Calculated properties

GGA-PBEsol predicts that Pb<sub>Ag</sub> (site 1 of 4) in trigonal AgAl (P3m1, no. 156) (1-in-16 replacement) (remark: doubtful) has a substitution energy of 0.6 eV. rSCAN gives F<sub>O</sub> in β-PbO<sub>2</sub> (1-in-16 replacement) (remark: doubtful: it includes the strain energy of another functional's geometry) a substitution energy of -2.3 eV. GGA-PBE predicts that Al<sub>Si</sub> in cubic Mo<sub>3</sub>Si (Fm-3m, no. 225) (1-in-8 replacement) has a substitution energy of 0.2 eV. PET-OMAD-S (machine-learned potential) predicts that Bi<sub>Sn</sub> in stannite-type Cu<sub>2</sub>ZnSnS<sub>4</sub> (1-in-4 replacement) has a substitution energy of 1.1 eV. PET-OMat-S (machine-learned potential) gives P substituting for S (site 1 of 2) in Cd3SSe2 (Cm) (1 in 6) a substitution energy of 1.7 eV. GGA-PBE gives Sb substituting for Te (site 1 of 3) in Cd5Hg2SeTe6 (Imm2) (1 in 12) a substitution energy of 1.4 eV. PET-OMat-S (machine-learned potential) predicts that Co<sub>Cu</sub> in trigonal Al<sub>2</sub>Cu (P-3m1, no. 164) (1-in-9 replacement) has a substitution energy of -0.3 eV. MS2 predicts that S substituting for N (next to 3 Ge) in Ge3Si3N8 (P-6) (1 in 16) (remark: doubtful: it includes the strain energy of another functional's geometry) has a substitution energy of 3.5 eV. GGA-PBEsol gives Se<sub>P</sub> (4-fold site) in triclinic FeTi<sub>2</sub>P<sub>2</sub>Cl<sub>2</sub> (P1, no. 1) (1-in-8 replacement) (remark: doubtful: the cells may be in different spin or electronic states, so their differences needn't come from the stated change) a substitution energy of -0.6 eV. GGA-PBEsol gives Br<sub>I</sub> in cubic Ba<sub>2</sub>AgO<sub>6</sub>I (Fm-3m, no. 225) (1-in-4 replacement) a substitution energy of 3.7 eV. r²SCAN predicts that F substituting for N (next to 3 Hf and 3 Zr) in HfZrTiN3 (P3m1) (1 in 12) (remark: doubtful: it includes the strain energy of another functional's geometry) has a substitution energy of 1.1 eV. LDA gives Mg<sub>Al</sub> in cubic AlGa<sub>3</sub>N<sub>4</sub> (P-43m, no. 215) (1-in-4 replacement) a substitution energy of 3.2 eV.